Computed values

Ni₂AuGa (Fm-3m, No. 225); LDA; D(E) averaged from about 0.2 eV below to about 0.2 eV above EF 0.560 states/eV per atom; average Fermi velocity 5.580 10⁵ m/s
ZnIn₂SnN₄ (I-4, No. 82); PBEsol; volume per atom 14.4 Å^3/atom
Ga₃BP₄ (Pmm2, No. 25); PBEsol; calculated minimum vertical band gap 0.766 eV
Li₂Ga₂S₃Se (C2, No. 5); HISS (remark: without LO-TO splitting); highest phonon wavenumber at q = 0 (without LO–TO splitting) 383 cm^-1